Simulation summary

GdBr3·6H2O (P2/c)
functional: r²SCAN+rVV10
average Bader charge of Gd: 2.26 e
average Bader charge of O: -1.24 e
average Bader charge of H: 0.61 e
average Bader charge of Br: -0.71 e

V2FePd5 (Pbam)
functional: r²SCAN
average Bader charge of V: 1.17 e
average Bader charge of Fe: 0.43 e
average Bader charge of Pd: -0.55 e